Simulation summary

GdAu$_3$O$_6$ (space group P$\bar{3}$m1, trigonal) (gap: HSE06, wavelength: 589, thickness: 500) was studied in an independent-particle absorption spectrum (r2SCAN, shifted to HSE06's gap), where its calculated height of the onset of absorption above the band gap equals 0.44 eV, its refractive index at 589 nm equals 2.44 and its birefringence at 589 nm equals 0.389. Pd$_{25}$Ge$_9$ (space group P$\bar{3}$, trigonal) was studied in r2SCAN, intrinsic part, bands filled at 300 K, where its spin Hall conductivity in r2SCAN with the spin along its own flow equals 35 ħ/e S/cm and its spin Hall conductivity in r2SCAN equals 394 ħ/e S/cm. Tl$_2$ZnSiTe$_4$ (space group I$\bar{4}$2m, tetragonal) was studied in HSE06, where its calculated band gap equals 0.98 eV. SrIr2Ge2 (space group I4/mmm) was studied in r2SCAN+rVV10, where its net moment equals 0.00 μB/atom. ilmenite-type ZnGeO3 (space group R-3) (temperature: 300, bands: hse06, carriers: electrons, doping: 19) was studied in AMSET (r2SCAN's bands fitted to HSE06's, with spin-orbit coupling), where its Seebeck coefficient with 10¹⁹ electrons per cm³ at 300 K by AMSET equals -114 μV/K, its peak power factor with electrons at 300 K by AMSET equals 3.3 μW/(cm K²), its peak power factor with electrons at 300 K by AMSET along the best axis equals 3.4 μW/(cm K²), its ratio of the best axis's peak power factor with electrons at 300 K by AMSET to the worst axis's at that doping equals 1.1 and its peak figure of merit with electrons at 300 K for an assumed lattice equals 0.09. Within Meep, on r2SCAN, SrOs$_2$RhIrB$_4$ (space group P2, monoclinic) is found to have a wire-grid extinction ratio at 365 nm of 36.5 dB and a wire-grid transmittance at 365 nm of 63 %. Within r2SCAN+rVV10, Ba$_{11}$Cd$_6$Sb$_{12}$ (space group C2/m, monoclinic) is found to have a bulk modulus of 35 GPa. Cs$_4$NbInP$_4$ (space group I222, orthorhombic) (temperature: 300) was studied in Boltzmann equation in r2SCAN, where its mean lattice thermal conductivity at 300 K by the Boltzmann equation in r2SCAN equals 0.52 W/(m K), its lattice thermal conductivity in its worst direction at 300 K by the Boltzmann equation in r2SCAN equals 0.28 W/(m K), its ratio of the best direction's lattice thermal conductivity to the worst's at 300 K by the Boltzmann equation in r2SCAN equals 3.43, its mean width of the phonons, as a share of their frequency, at 300 K by the Boltzmann equation in r2SCAN equals 4.31 % and its share of the lattice thermal conductivity that is tunnelling between modes at 300 K by the Boltzmann equation in r2SCAN equals 22.39 %.